Simulation summary

According to HISS, the F-for-O substitution in amorphous Ga-Zn oxide with 1 Ga to every 2 Zn (O site, original bond lengths 1.77 Å (Ga), 1.90 Å (Zn), 1.96 Å (Zn)) (remark: a learned potential made the glass; not checked against measurements; one site in one model) has a Fermi level, counted upwards from the conduction band minimum, at which the ion takes two electrons and parts into a neutral O vacancy and a distant ion (charge +1) of -0.32 eV.
At the HSE06 level, Cl_O in amorphous In-Ga-Zn-O (In:Ga:Zn = 3:1:1) (local environment of the original O: three Zn–O bonds (1.96, 2.06, 2.14 Å), one In–O bond (2.08 Å)) (remark: a learned potential made the glass; not checked against measurements; one site in one model) shows a Fermi level, counted upwards from the conduction band minimum, at which the ion takes two electrons and parts into a neutral O vacancy and a distant ion (charge +1) of 0.80 eV.
According to r2SCAN, F_O in amorphous In-Ga-Zn-O (In:Ga:Zn = 3:2:1) (host O site with Ga/Zn/Zn/In neighbours originally at 1.87/2.04/2.09/2.10 Å) (remark: a learned potential made the glass; not checked against measurements; one site in one model; includes a lasting rearrangement of the glass) has a Fermi level, counted upwards from the conduction band minimum, at which the ion takes two electrons and parts into a neutral O vacancy and a distant ion (charge +1) of 0.88 eV.
At the HSE06 level, the F-for-O substitution in amorphous In-Zn oxide with 1 In to every 5 Zn (on the site of a host O formerly bound to Zn (1.96 Å), Zn (1.99 Å), Zn (2.01 Å) and Zn (2.09 Å)) (remark: a learned potential made the glass; not checked against measurements; one site in one model; includes a lasting rearrangement of the glass) shows a Fermi level, counted upwards from the conduction band minimum, at which the ion takes two electrons and parts into a neutral O vacancy and a distant ion (charge +1) of 0.93 eV.
According to HSE06 (relaxed in HSE06), Cl_O in amorphous In-Ga-Zn-O (In:Ga:Zn = 1:1:4) (site average) (remark: a learned potential made the glass; not checked against measurements; the sites that gave a value needn't be typical) has a Fermi level, counted upwards from the conduction band minimum, at which the ion takes two electrons and parts into a neutral O vacancy and a distant ion (charge +1) of 0.27 eV.
According to DD-PBE0, Cl_O in amorphous In-Ga-Zn-O (In:Ga:Zn = 5:1:6) (on the site of a host O formerly bound to Zn (1.91 Å), Zn (1.93 Å), Zn (1.94 Å) and Zn (1.98 Å)) (remark: a learned potential made the glass; not checked against measurements; one site in one model) has a Fermi level, counted upwards from the conduction band minimum, at which the ion takes two electrons and parts into a neutral O vacancy and a distant ion (charge +1) of 0.18 eV.
According to DD-PBE0, F_O in amorphous In-Ga-Zn-O (In:Ga:Zn = 4:1:1) (oxygen site, original nearest neighbors: Zn 2.02 Å, In 2.16 Å, In 2.16 Å, In 2.39 Å) (remark: a learned potential made the glass; not checked against measurements; one site in one model) has a Fermi level, counted upwards from the conduction band minimum, at which the ion takes two electrons and parts into a neutral O vacancy and a distant ion (charge +1) of 0.52 eV.
According to HSE06, chlorine substituting for oxygen in amorphous InGaZnO4 generated with a cooling rate of 270 K/ps (fourfold O site in the pristine host, with Ga at 1.84 Å, Zn at 2.05 and 2.18 Å, and In at 2.14 Å) (remark: a learned potential made the glass; not checked against measurements; one site in one model; includes a lasting rearrangement of the glass) has a Fermi level, counted upwards from the conduction band minimum, at which the ion takes two electrons and parts into a neutral O vacancy and a distant ion (charge +1) of 0.34 eV.